DFT results

Within DFT (PBEsol), monoclinic HfZrGe2O8 in C2/m, #12 is found to have a transverse speed of sound in a polycrystal of 4.042 km/s and an elastic Debye temperature of 602.9 K. tetragonal MnNi6Cu in P4/mmm, #123 was studied in DFT (r2SCAN), where its transverse speed of sound in a polycrystal equals 3.224 km/s and its elastic Debye temperature equals 482.7 K. ZrTiPd2Si2 in I-4 was studied in PET-OMat-S (machine-learned potential), where its transverse speed of sound in a polycrystal equals 2.022 km/s and its elastic Debye temperature equals 257.8 K. Within PET-MAD-S 1.6 (machine-learned potential), VRu2Ga in P42/mmc is found to have a transverse speed of sound in a polycrystal of 3.084 km/s and an elastic Debye temperature of 431.5 K. monoclinic AgAlGeO4 in C2, #5 was studied in MACE-MPA-0 (machine-learned potential), where its transverse speed of sound in a polycrystal equals 2.464 km/s and its elastic Debye temperature equals 332.5 K. Within DFT (PBEsol), hexagonal MnCoGe in P-62m, #189 is found to have a transverse speed of sound in a polycrystal of 2.755 km/s and an elastic Debye temperature of 397.1 K. Within SevenNet-0 (machine-learned potential), orthorhombic Ba2SrCaP2O in Cmcm, #63 is found to have a transverse speed of sound in a polycrystal of 2.312 km/s and an elastic Debye temperature of 255.3 K. Within DFT (r2SCAN), cubic CaLi2Ga in Fm-3m, #225 is found to have a transverse speed of sound in a polycrystal of 2.391 km/s and an elastic Debye temperature of 294.1 K. orthorhombic YMnFeSi2 in F222, #22 (F222 order) was studied in PET-OMat-S (machine-learned potential), where its transverse speed of sound in a polycrystal equals 3.390 km/s and its elastic Debye temperature equals 453.4 K. Within DFT (PBEsol), tetragonal MnCo2Ga3 in P4/mmm, #123 is found to have a transverse speed of sound in a polycrystal of 2.975 km/s and an elastic Debye temperature of 433.9 K. orthorhombic Mg2ZrTaN4 in Imma, #74 (Imma order with 62% unlike pairs) was studied in PET-OMat-S (machine-learned potential), where its transverse speed of sound in a polycrystal equals 4.590 km/s and its elastic Debye temperature equals 682.7 K. Within PET-MAD-S 1.6 (machine-learned potential), CsLiHgF6 in P-31m is found to have a transverse speed of sound in a polycrystal of 1.121 km/s and an elastic Debye temperature of 142.8 K. Within SevenNet-0 (machine-learned potential), monoclinic Cs2BaCdAs2 in C2, #5 is found to have a transverse speed of sound in a polycrystal of 1.226 km/s and an elastic Debye temperature of 118.5 K. monoclinic Y2ScGaN4 in C2/m, #12 was studied in DFT (PBEsol), where its transverse speed of sound in a polycrystal equals 3.954 km/s and its elastic Debye temperature equals 567.2 K. Within MACE-MPA-0 (machine-learned potential), trigonal WTeO6 in P-3, #147 is found to have a transverse speed of sound in a polycrystal of 3.658 km/s and an elastic Debye temperature of 507.4 K. Within SevenNet-l3i5 (machine-learned potential), cubic BaSrHgGe in P-43m, #215 is found to have a transverse speed of sound in a polycrystal of 1.361 km/s and an elastic Debye temperature of 140.9 K.